Calculated properties

The Pb<sub>In</sub> defect in InBiO<sub>2</sub> (No. 166) (1-in-7 replacement) was studied in r2SCAN+rVV10+SOC (remark: doubtful), where its substitution energy equals 2.3 eV.
Within MACE-MPA-0 (machine-learned potential), H substituting for O in RuO2 (P42/mnm) (1 in 16) is found to have a substitution energy of 2.8 eV.